HSE06 gives TiSn in P6/mmm, No. 191 (remark: doubtful: it includes the strain energy of another functional's geometry) a ΔEf of -0.32 eV/atom. PBEsol gives AgAlGeS₄ in I4̄, No. 82 a directionally averaged hole effective mass (harmonic mean) of 1.268 m0, a G_VRH of 21.84 GPa, a Hill-averaged Young's modulus of 55.48 GPa, a stiffness matrix element C11 of 58.54 GPa, a stiffness matrix element C12 of 25.08 GPa and a stiffness matrix element C13 of 34.29 GPa.